* CuGdBaSe₃ (Cmcm): r2SCAN+rVV10 electron DOS effective mass 0.66 m_e, CB effective density of states at 300 K 1.3e+19 cm^-3, CB1–CB2 separation within the CBM spin channel 0.44 eV, hole mass 0.82 m_e, hole DOS effective mass 0.89 m_e, N_V (300 K) 2.1e+19 cm^-3